DFT results

Q: What does r²SCAN+rVV10 give for a lone Au adatom on 1.5% biaxially compressed Ag(111)?
A: The d(ad–Ag), shortest, most stable site is 2.69 Å, the adatom height at the lowest-energy site, relative to the outermost atom of the clean surface is 2.09 Å, the q<sub>Bader</sub> at the most stable adsorption site is -0.30 e, the unsigned Hirshfeld spin moment of the adatom in its ground-state adsorption site is 0.00 μB and the relative energy of the hcp site with respect to the fcc site is 0.009 eV.